{"compound": "monoclinic Ge8S3Se4Te", "space_group": "Pm, #6", "system": "neutral Se on the S site (site 3 of 3), 32-atom cell, chemical potentials of the pure elements", "method": "r²SCAN+rVV10", "E_form [eV]": 0.2}
{"compound": "orthorhombic indium gallium selenide InGa3Se4", "space_group": "Pmm2, #25", "system": "neutral vacancy on the Se sublattice (site 1 of 4), 32-atom cell, chemical potentials of the pure elements", "method": "DFT (LDA)", "remark": "doubtful: it includes the strain energy of another functional's geometry", "E_form [eV]": 3.1}
{"compound": "monoclinic intermetallic YCu4Ga8", "space_group": "C2/m, #12", "system": "neutral vacancy on the Ga sublattice (site 3 of 4), 26-atom cell, chemical potentials of the pure elements", "method": "r²SCAN+rVV10", "E_form [eV]": 0.1}
{"compound": "monoclinic Hg3ZnSe2Te2", "space_group": "Pm, #6", "system": "neutral vacancy on the Zn sublattice, 32-atom cell, chemical potentials of the pure elements", "method": "DFT (LDA)", "E_form [eV]": 1.6}
{"compound": "monoclinic VSn3S6Se2", "space_group": "Cm, #8", "system": "neutral vacancy on the Sn sublattice (next to 4 S and 2 Se), 24-atom cell, chemical potentials of the pure elements", "method": "PET-OMat-S (machine-learned potential)", "E_form [eV]": 3.0}
{"compound": "tetragonal intermetallic YPtAu2", "space_group": "I-4m2, #119", "system": "neutral vacancy on the Pt sublattice, 36-atom cell, chemical potentials of the pure elements", "method": "r²SCAN+SOC", "remark": "doubtful: it includes the strain energy of another functional's geometry", "E_form [eV]": 1.3}
{"compound": "trigonal Cd3SSe2", "space_group": "P3m1, #156", "system": "neutral vacancy on the Se sublattice (site 3 of 4), 36-atom cell, chemical potentials of the pure elements", "method": "DFT-PBEsol", "E_form [eV]": 2.7}
{"compound": "tetragonal silver tantalum niobium sulfide Ag6TaNbS8", "space_group": "P-4m2, #115", "system": "neutral vacancy on the S sublattice (next to 3 Ag and 1 Nb), 32-atom cell, chemical potentials of the pure elements", "method": "r²SCAN+D3(BJ)-ATM", "remark": "doubtful: it includes the strain energy of another functional's geometry", "E_form [eV]": 2.8}
{"compound": "cubic vanadium fluoride VF3", "space_group": "Pm-3m, #221", "system": "neutral F self-interstitial, 32-atom cell, F-rich growth conditions", "method": "DFT-PBEsol", "E_form [eV]": -0.4}
{"compound": "tetragonal intermetallic TiIn3", "space_group": "I4/mmm, #139", "system": "neutral C in an interstitial position, 36-atom cell, Ti-rich growth conditions", "method": "DFT-r2SCAN", "E_form [eV]": 1.1}
{"compound": "tetragonal calcium gallium antimonide Ca4GaSb", "space_group": "P4/mmm, #123", "system": "neutral vacancy on the Sb sublattice, 24-atom cell, chemical potentials of the pure elements", "method": "r²SCAN+SOC", "E_form [eV]": 4.2}
{"compound": "monoclinic titanium nitride Ti6N5", "space_group": "C2/m, #12", "system": "neutral N self-interstitial, 33-atom cell, N-rich growth conditions", "method": "DFT (LDA)", "remark": "doubtful: it includes the strain energy of another functional's geometry", "E_form [eV]": -3.5}